Calculated properties

Formula & Case & Method & Remark & Activation barrier from reactants adsorbed at infinite separation [eV] \\
\hline
reaction Ir(cod)(Cp)* + O* → Ir(cod)* + cyclo[CH(O)CHCHCHCH]* on Ir(111) & cod: 1,5-cyclooctadiene & optB88-vdW//rev-vdW-DF2 & the same calculation in rev-vdW-DF2 missed its lab check; the path may rise further; only an estimate, as no saddle converged & 1.41 \\
elementary step MoO2I2* + H* → MoO2I* + HI* on Mo(321) & - & rev-vdW-DF2 & this method missed its lab check; only an estimate, as no saddle converged; the top lies below the separated reactants or products & 2.16 \\